## the reaction SiClI* → SiCl* + I* on Si-terminated IrSi(011) (axes b < a < c)
rev-vdW-DF2 results
remark: this method missed its lab check; no saddle, as the path falls straight to the products
peak energy of the proposed reaction pathway with respect to the adsorbed reactant: 0.33 eV

## gaseous Sn(OH)(dmamp), name: (1-dimethylamino-2-methyl-2-propoxo)(hydroxo)tin
binary-encounter-Bethe (BEB) theory on Hartree-Fock orbitals with an ωB97M-V threshold results
remark: not checked against measurements
electron-impact total ionization cross section (TICS) at 70 eV: 24.1 Å²
electron-impact total ionization cross section (TICS) at 100 eV: 23.7 Å²
electron-impact total ionization cross section (TICS) at 200 eV: 19.1 Å²
electron-impact total ionization cross section (TICS) at 500 eV: 11.3 Å²
electron-impact total ionization cross section (TICS) at 1000 eV: 6.88 Å²

## α-quartz SiO2(0001) with 9.7 geminal silanols per nm², ordered monolayer of the aminosilane C16H21NSi (O-H* + R-SiMe2(NMe2) → O-SiMe2R* + HNMe2, R = biphenyl-4-yl), 1.95 molecules per nm², 2 per cell
optB88-vdW on rev-vdW-DF2 geometries results
remark: not checked against measurements
SAM formation energy per molecule vs the unfunctionalized surface and gas-phase precursor (negative if exothermic): -1.56 eV

## TiN [Fm-3m], randomly placed Al atoms on Ti sites, 2.9 per 100 lattice sites, or 6% of the Ti sites, atoms at rest, averaged over directions
PBEsol + Kubo-Greenwood results
remark: not checked against measurements
residual electrical resistivity: 12.9 micro-ohm cm
concentration-normalised residual resistivity of the defects: 4.5 μΩ cm per % of sites

## In + La system (two neutral atoms in free space), different orbitals for different spins, lowest state found
scalar-relativistic Hartree-Fock results
remark: unlike r2SCAN's
N↑ − N↓ at 0.35 Å separation: 2
N↑ − N↓ at 0.6 Å separation: 6
N↑ − N↓ at 1 Å separation: 2
N↑ − N↓ at 2.2 Å separation: 2
N↑ − N↓ at 2.4 Å separation: 4

## gas-phase reaction GeCl(NMe2)3 → GeCl(NMe2)2 + NMe2
ωB97M(2)//PBE0-D3(BJ) results
remark: not checked against measurements
bond strength as the dissociation enthalpy at T = 298 K: 310.3 kJ mol⁻¹

## InGaZnO₄ in the amorphous state, O atom (bonded to 1 In and 2 Ga; 3.87 Å from the defect) at an O vacancy (charge +2; the missing O was bonded to 3 In and 1 Zn; nearest metals Zn at 1.7 Å, In at 2.2 Å, In at 2.3 Å, Ga at 3.1 Å and Ga at 3.3 Å)
LAK on r2SCAN geometries results
remark: such values missed their lab check; a learned potential made the glass; includes a lasting rearrangement of the glass
C_Q (e²qQ/h) of ¹⁷O: 3.61 MHz

## adsorbate-free GaSb(110), reaction Sn (adatom) + Ga (top layer) → Sn (top layer) + Ga (adatom) (an adatom's exchange into the top layer), 1.58 nm² slab cell
r2SCAN+rVV10 results
remark: not checked against measurements
activation energy barrier (Ea): 1.05 eV
reverse activation barrier Ea(rev): 1.15 eV

## gas-phase reaction TiCl2(NMe2)2 → TiCl(NMe2)2 + Cl
a collision-limit estimate on CCSD(T)//PBE0-D3(BJ) results
remark: not checked against measurements
maximum possible log10 k∞ at 200 °C, k∞ in s⁻¹: -32.4
maximum possible log10 k∞ at 300 °C, k∞ in s⁻¹: -23.8
maximum possible log10 k∞ at 400 °C, k∞ in s⁻¹: -17.7

## gaseous ReF4, name: rhenium tetrafluoride
CCSD(T)//ωB97X-D3(BJ) results
remark: not checked against measurements
AIE: 9.91 eV
vertical first electron affinity: 2.99 eV

## polar orthorhombic (Pca21) HfO2 with In on 6.25% of the cation sites and compensating vacancies on 1.56% of the O sites, (111) film at +2% biaxial strain, one quasi-random Hf30In2O63 cell, single domain, axis 1 the long one and 3 along the polarization as counted from fluorite
GGA-PBEsol results
remark: not checked against measurements
elastic stiffness C11: 296 GPa
elastic stiffness C22: 363 GPa
elastic stiffness C33: 367 GPa
elastic stiffness C23: 114 GPa
elastic stiffness C13: 85 GPa
elastic stiffness C12: 110 GPa

## amorphous In-Ga oxide (In:Ga = 3:1), O atom (bonded to 2 In and 2 Ga; to 3 In and 1 Ga without the defect; 2.39 Å from the defect) at interstitial H (charge -1; as H on metal; nearest metals In at 1.7 Å, Ga at 2.3 Å, In at 3.0 Å, Ga at 3.2 Å and Ga at 3.2 Å)
r²SCAN results
remark: not checked against measurements; a learned potential made the glass; the structure isn't a minimum in HSE06; usually not the lowest form at this charge; includes a lasting rearrangement of the glass; without the cell's charged background, about 0.2 eV higher per unit of positive charge; with the core hole its sign may differ
initial-state O 1s core-level shift (CLS) from the mean O binding energy in the defect-free film: 0.09 eV
initial-state chemical shift of the O 1s XPS binding energy from the same atom's defect-free value: -0.09 eV

## interstitial N in a stack of orthorhombic Hf0.5Zr0.5O2 between TiN(111) electrodes with 5.6 more O per nm², 1.4 Å from the electrode's outer plane at interface 2, 6.3×10¹³ per cm²
LAK results
remark: one site in one model; the defect moves or rebonds away from this site
change in the electrode's Bader electron count caused by the defect: -1.03
Bader charge of the N atom: -1.79 e

## (0001) surface of β-Si₃N₄ bearing 6.0 NH₂ and 6.0 NH per square nanometer, band of the N-H stretch of weakly hydrogen-bonded NH bonded to two Si (one mode per cell) at the reacting site before the step N-H* + SiMe2(NMe2)2 → N-SiMe(NMe2)2* + CH4, lateral cell size 1.5 nm²
r2SCAN+rVV10 results
remark: such values missed their lab check in r2SCAN+rVV10; rough for a hydrogen-bonded group
Morse-corrected vibrational frequency: 3222 cm^-1

## cubic Ir [#225], unsupported Ø 1.22 nm nanowire with [111] axial orientation, made, 55 atoms in one repeat length
PBEsol on rescaled r2SCAN geometries results
density of states at the Fermi level: 1.19 states/(eV atom)

## N on O's site in amorphous In-Ga-Zn oxide (In:Ga:Zn = 2:2:1), at an O site originally bonded to Ga at 1.83 Å, Ga at 1.99 Å, In at 2.14 Å
HISS results
remark: a learned potential made the glass; not checked against measurements, and a related check on crystals missed; a single hole may be bound too weakly; one site in one model
effective correlation energy U_eff: 1.16 eV

## hexagonal BN, Be substitutional on B, Δμi = 0 for all elements, relative to the elemental phases
r2SCAN+rVV10 with HSE06 band edges results
remark: not checked against measurements
formation energy with the Fermi level at midgap: 1.86 eV
defect charge state q (EF at midgap): -1 e

## an O vacancy near the interface of amorphous HfO2 on amorphous InGaZn4O7, 2.9 Å into the amorphous InGaZn4O7 from interface 2, at a site bonded to 1 Ga + 3 Zn
r²SCAN results
remark: one site in one model; one charge is only metastable; the glass itself may hold the carrier; a lower structure may be missing; the same calculation in HSE06 missed its lab check
defect level (+2/0) above EV of a-InGaZn₄O₇: 2.06 eV

## C₂H₂* → 2 CH* on Si-terminated NiSi₂(111)
RPBE//rev-vdW-DF2 results
remark: a much lower path may exist
Ea from the adsorbed reactant: 2.03 eV
apparent activation barrier, referenced to the gas-phase reactant: 0.75 eV

## chlorine-covered Si(001) with a (2×1) reconstruction, reaction AsH3(g) + Cl* → AsH2* + HCl(g) (exchange with a surface group; the two bonds swap partners) at a surface Si atom, periodic cell with a 2.36 nm² cross section
r2SCAN+rVV10 results
remark: its k-points omit Γ, so the gap may be too wide
slab HOMO energy vs. vacuum before reaction: -6.37 eV
energy of the slab's lowest unoccupied state relative to the vacuum level before reaction: -4.53 eV
ε_HOMO of the product slab relative to the vacuum level after removal of any volatile product: -6.26 eV
lowest unoccupied energy level of the product slab with respect to vacuum, without any gaseous by-product: -4.42 eV

## [WO(OH)₅]²⁻ in aqueous solution, octahedral, one unpaired electron
B3LYP-D4/C-PCM with no outer waters results
length of the O–H bond to the most positive H atom: 0.969 Å
ZPE correction: 173.4 kJ mol⁻¹
CN of W: 6

## oxidation of the Si-Si bond in the silicon cluster model SiH(OH)₂-SiH₃ by H₂O₂ in aqueous solution, reactants plus 3 explicit H2O, etchant conc. 1 M, multistep oxidative route
ωB97M-V/SMD//B3LYP-D4 results
remark: this method missed its lab check
Δ‡G at 25 °C (greatest increase from the reactants or any preceding local minimum): 98.7 kJ mol⁻¹
log10 of the Eyring rate constant per bond (s⁻¹) at 25 °C and 1 M etchant: -4.5
log k2 (Eyring, per bond, k2 in M⁻¹ s⁻¹, 25 °C, infinite dilution): -4.5

## C [Fd-3m], vacancy of C, in its lowest form at each charge
r²SCAN results
relaxation volume in charge state -1 with the Fermi level at the valence band maximum: 0.7 Å3
relaxation volume in charge state -1 with the Fermi level at the conduction band minimum: -0.2 Å3
dE_f/dε_∥ ((001) biaxial strain, tension positive, charge state -1, EF = E_VBM): -34 meV/%
first derivative of the defect formation energy with respect to tensile strain, [110] uniaxial stress, q = -1, Fermi level pinned at the top of the valence band: -17 meV/%

## one Li atom on free-standing pristine monolayer GaSe
RPBE on r2SCAN+rVV10 geometries results
remark: the same calculation in r2SCAN+rVV10 missed its lab check; may not be converged
binding energy at the most stable site, relative to the free atom (positive = bound): 0.89 eV
saddle-point energy for passing through, measured from the free-atom limit: 0.14 eV

## bare Cu(111) slab, reaction Ru(tmm)(CO)3 → Ru(CO)3* + tmm* (Ru(tmm)(CO)3 = tricarbonyl(trimethylenemethane)ruthenium) at a full inhibitor layer of 2,2,6,6-tetramethyl-3,5-heptanedione (enol) (bound by Hthd → C11H19O2* + ½ H2; 1.3 per nm²), 10 Pa gas pressure, 1.48 nm² cell
transition-state theory on r2SCAN+rVV10 results
remark: not checked against measurements; from a constrained structure, not a true saddle; the inhibitors move aside, over an unknown barrier; the top may be a constrained point on the way into the layer; with estimated vibrations
Ea(from adsorbed state, 250 °C) in the Arrhenius rate law: 0.95 eV
log10(ν / s⁻¹) of the reaction out of the adsorbed state at 250 °C: 13.1
log10 of the first-order rate constant for reaction of the adsorbed species, in s⁻¹, at 250 °C: 4.0
log10 of the reverse rate constant in s⁻¹ at 250 °C: -2.7
decadic logarithm of the reaction probability per incident molecule at 250 °C: -6.9

## the gas-phase dissociative ionization e⁻ + YCl3(AsH3) → YCl3 + AsH3⁺ + 2 e⁻
r2SCAN-D4//ωB97X-D3(BJ) results
remark: not checked against measurements
thermodynamic energy threshold E_thr at 0 K: 10.43 eV

## a (100) superlattice of rutile TiO2 and SiO2, 1 and 3 cation planes in turn, stress-free, space group P2/m, the ideal rutile cell's axes, single domain at 0 K and fixed strain
GGA-PBEsol results
remark: the same calculation in r2SCAN+rVV10 missed its lab check; undoped rutile TiO2 comes out much too soft
smallest principal component of the static permittivity tensor: 16.0
second-largest eigenvalue of the total (electronic + ionic) dielectric tensor: 18.4
maximum principal static relative permittivity: 160

## OH-terminated amorphous HfO₂ (6.7 OH nm⁻²), reaction O-H* + MoCl5 → O-MoCl4* + HCl at a full inhibitor layer of ethanol (bound by EtOH + OH* → C2H5O* + H2O; 5.9 per nm²), 10 Pa gas pressure, 1.19 nm² cell
transition-state theory on HSE06-D3(BJ)//r2SCAN+rVV10 results
remark: not checked against measurements; from a constrained structure, not a true saddle; one patch of a glass that a learned potential made; with estimated vibrations
decadic logarithm of the reaction probability per incident molecule at 400 °C: -7.1

## gaseous CrO2Cl, name: chlorodioxochromium
ωB97M-V//ωB97X-D3(BJ) results
remark: not checked against measurements; the double hybrid and the other functionals disagree
vertical first electron affinity: 3.20 eV
electron affinity E(optimized neutral) − E(optimized anion): 3.62 eV

## fragmentation of adsorbed Mo(CO)₂ into Mo(CO) and CO adspecies on Si-terminated Mo₃Si(110)
optB88-vdW//rev-vdW-DF2 results
remark: the same calculation in rev-vdW-DF2 missed its lab check; no saddle, as the path falls straight to the products
peak energy of the proposed reaction pathway with respect to the adsorbed reactant: 0.44 eV

## 4H polytype of SiC (P6₃mc) with aluminum substituted for 6.25% of its silicon atoms (3.0×10²¹ dopants per cm³), periodic neutral impurity centers of 3m symmetry, hexagonal site with a first shell of 4 C, pristine r2SCAN lattice vectors, non-SOC calculation
HSE06 on r2SCAN geometries results
remark: this method missed its lab check; another form is close in energy, and other methods may prefer it
theoretical change in Eg on adding as many holes to the undoped host in jellium: -0.040 eV
optical effective mass of the undoped host with the same number of holes in a jellium background: 1.03 m_0
unscreened plasma energy of the undoped host at the same hole concentration with a jellium background: 2.02 eV

## one Co atom on free-standing monolayer 1H-WS2 with a vacancy of one W and three of its S neighbours (cut from the upper face), where it lands from above
r2SCAN+rVV10 results
Bader effective charge of Co, positive for electron loss: 0.49 e
Hirshfeld atomic spin moment, Co: 1.74 μB
total magnetisation: 3 μB
d_min(Co–S): 2.20 Å
d_min(Co–W): 3.05 Å